SnMgCaPBr3 (space group No. 47) by SCAN (remark: doubtful: the cell and its end members may not have kept one structure) → alloy formation enthalpy from the P4/mmm parent compounds Mg2SnPBr3 and Ca2SnPBr3 13.77 meV/atom